Computed values

monoclinic (P21/c) HfO2 with Ba on 6.25% of the cation sites and W on 6.25% of the cation sites, stress-free, one quasi-random Hf28Ba2W2O64 cell | r2SCAN+rVV10 | effective coordination number of O 3.0 | mean bond length of O 2.097 Å